At the HSE06 hybrid DFT level, Y replacing C in 3C-silicon carbide [F4̄3m, No. 216] (charge state +3, Y relaxed off-center) (remark: from a small supercell, whose images affect the defect strongly) shows a length of each of the 2 shortest Y–Si contacts, counting neighbors of Y and of its unrelaxed position of 2.42 Å, a spring constant for stretching between yttrium and each of the 2 closest silicon atoms adjacent to it or to its initial position of 14.7 eV/Å², a length of each of the 4 shortest Y–C contacts, counting neighbors of Y and of its unrelaxed position of 2.51 Å, a spring constant for stretching between yttrium and each of the 4 closest carbon atoms adjacent to it or to its initial position of 3.0 eV/Å², an yttrium–silicon separation for the 3rd to 4th closest Si atoms in the combined coordination environment of Y and its starting site of 2.77 Å and a k_stretch(Y–Si) for the 3rd–4th closest Si to Y among those adjacent to it or to its initial site of 6.8 eV/Å².